Simulation summary

the gas-phase dissociative ionization e⁻ + Fe(CO)3(CNMe) → Fe(CO)3 + CNMe⁺ + 2 e⁻, CNMe: methyl isocyanide by PBE0-D3(BJ)//ωB97X-D3(BJ) (remark: not checked against measurements; a ground state's spin is unsure) => E<sub>th</sub> (thermochemical, 0 K) 12.83 eV
formation of CH<sub>3</sub>CH(CH<sub>3</sub>)CH<sub>3</sub>* and ScI<sub>2</sub>* from Sc(CH<sub>3</sub>CH(CH<sub>2</sub>)CH<sub>3</sub>)I2* and H* on the Al/Sc-terminated (111) facet of Al<sub>3</sub>Sc by harmonic transition-state theory on r²SCAN+rVV10//rev-vdW-DF2 (remark: the same calculation in rev-vdW-DF2 missed its lab check on barriers; the saddle is only one stage's, and another may be higher; DFT didn't follow the whole path) => lg(k<sub>f</sub>/s⁻¹) at 200 °C, site-normalised, unit coverages 4.3, lg(k<sub>f</sub>/s⁻¹) at 300 °C, site-normalised, unit coverages 5.9, lg(k<sub>f</sub>/s⁻¹) at 400 °C, site-normalised, unit coverages 7.0, log10(k<sub>rev</sub>/s⁻¹) at 300 °C, per site at unit coverages 7.3
oxygen vacancy with incorporated sulfur near the interface of amorphous SiO<sub>2</sub> on amorphous InGaZnO<sub>4</sub>, model 2, at a depth of 0.5 Å in amorphous InGaZnO<sub>4</sub> from interface 2 by HSE06 (remark: one site in one model) => net spin magnetic moment in charge state +1 1 μ_B, shortest bond distance from the S atom, to a neighbouring Si, charge state +1 2.109 Å, partial charge of the sulfur atom from intrinsic atomic orbitals, charge state +1 -0.11 e, Hirshfeld spin moment of the S atom carrying the most spin, charge state +1 0.61 μ_B
amorphous InGaZnO4 of low density (4.75 g/cm³), H atom (neighbours Ga at 1.57 Å (which has 3 O); nearest O at 2.73 and 2.86 Å) at an O vacancy holding one H (charge +1; as H on metal; the missing O was bonded to 2 In and 1 Ga; nearest metals Ga at 1.7 Å, In at 2.1 Å, Zn at 3.3 Å, In at 3.4 Å and In at 3.6 Å) by r2SCAN (remark: such values missed their lab check, which had only other elements; a learned potential made the glass; includes a lasting rearrangement of the glass) => ²H quadrupolar coupling constant (C_Q) 0.070 MHz, asymmetry η<sub>Q</sub> of the quadrupole coupling tensor 0.06
the gas-phase dissociative ionization e⁻ + VO → V + O⁺ + 2 e⁻ by CCSD(T)//ωB97X-D3(BJ) (remark: not checked against measurements; some of this molecule's thresholds have a large triples correction; a ground state's spin is unsure) => E<sub>th</sub> (thermochemical, 0 K) 20.00 eV
Ru(0001), with a quarter layer of O in hcp hollows (2×2), surface Ru atom (bonded to H and 9 Ru; 1.2 Å below the adsorbate-free surface's top heavy atom) beside intact adsorbed AlH3(NMe3), coverage 0.99 per nm² by PBEsol ΔSCF on r²SCAN+rVV10 geometries (remark: its lab check passed, but had no case like this; at best metastable, as a reacted form is lower) => binding energy E<sub>b</sub> of the ruthenium 3d5/2 level with respect to the Fermi energy after calibration to one experimental line 279.67 eV, XPS chemical shift of Ru 3d5/2 from the substrate component -0.32 eV
carbon (C) [Fd-3m, no. 227], substitutional Cl (ClC), net charge: +2, unpaired electrons: 1 by HSE06 (remark: from a small supercell, whose images affect the defect strongly) => radial distance R of the 3 nearest C atoms from Cl 1.71 Å, 4th shortest Cl–C interatomic distance 2.01 Å
clean W(110) surface, reaction HfCp2Me2 → Hf(C5H5)2Me* + Me* (HfCp2Me2 = bis(cyclopentadienyl)dimethylhafnium) at a full inhibitor layer of butanal (bound by butanal → C4H7O* + ½ H2; 4.0 per nm²), surface cell area 1.48 nm² by r²SCAN+rVV10 (remark: not checked against measurements; a product has no bond to the surface, and might desorb; other bonds change too; the inhibitors move aside, over an unknown barrier) => adsorbed-product state energy with respect to the isolated reactants -2.05 eV
lone manganese adatom on suspended monolayer 1H-MoSe<sub>2</sub> with one oxygen dopant replacing an Se atom of the upper face, adatom arriving from the upper side, at its relaxed position by r²SCAN+rVV10 => Bader partial charge of manganese 0.82 e, Hirshfeld moment on Mn 5.20 μ_B, total spin magnetic moment 5 μ_B, nearest-neighbour Mn–O distance 2.03 Å, nearest-neighbour Mn–Se distance 2.71 Å, nearest-neighbour Mn–Mo distance 2.98 Å
MnP-type NiSi [Pnma], Ru migration by the vacancy mechanism, path: the lowest for long-range travel along one line, on Ni's site, paired with a vacancy of Ni by r2SCAN (remark: not checked against measurements) => diffusion barrier 2.96 eV
Rh(211) with adsorbed Al(CH<sub>3</sub>)Cl<sub>2</sub> by RPBE//rev-vdW-DF2 (remark: the same calculation in rev-vdW-DF2 missed its lab check; some starts fell apart, so it may be short-lived) => binding energy to the surface (negative if bound) -1.35 eV, formation energy taking Al(s), CH<sub>4</sub>(g), HCl(g) and H<sub>2</sub>(g) as the reference states -2.77 eV
atomic F adsorbed on hydroxylated hexagonal La2O3(0001), with 10.0 OH per nm², adsorbate density 0.83 nm^-2 by RPBE-D3//r²SCAN+rVV10 (remark: not checked against measurements; one of several forms of this termination; the surface is metastable, as it has a lower form) => ΔE<sub>ads</sub> (negative means binding) -3.14 eV, ΔE<sub>ads</sub> relative to ½ F<sub>2</sub>(g) -2.16 eV